| compound | system | functional | length of the new N-H bond in the product [Å] |
|---|---|---|---|
| β-Si₃N₄(101̄0) with NH₂ and NH coverages of 4.5 and 4.5 nm⁻² | etch step (*N)SiF3 + HF(g) + NH3(g) → *NH + NH3(g) + SiF4(g) (HF breaking the last Si-N back bond, with NH3 as the proton's relay; once the site has reacted with 2 HF; the site also has a dative bond to *NH2), simulation box with 1.32 nm² in-plane area | r²SCAN+rVV10 | 1.02 |